Simulation summary

## V_O–2F complex near the interface of a-ZrO2 on a-Al2O3, z = 0.1 Å into amorphous Al2O3, with z = 0 at interface 1
DFT (r2SCAN) results
remark: one site in one model; shallow levels aren't counted; includes a wider rearrangement of the stack; its depth differs with its charge
equilibrium trap charge state with E_F at E_v of a-ZrO2: 1 e
q(E_F = E_CBM), a-ZrO2: 0.00 e